DFT results

1. C (space group Ia-3): PBE theoretical energy band gap 2.37 eV; vs experimental value: C (diamond): band gap 5.47 eV (near room temperature)
2. PbBi2TiO6 (space group R3), +1% biaxial strain in the (0001) plane: PBEsol (remark: without LO-TO splitting) highest optical phonon frequency at Γ 595 cm-1
3. ScInN2 (space group R-3m), -2.4% biaxial strain in the (0001) plane: PBEsol (remark: without LO-TO splitting) highest optical phonon frequency at Γ 611 cm-1
4. CoNiSi (space group P63/mmc): PBEsol E_f -0.53 eV atom⁻¹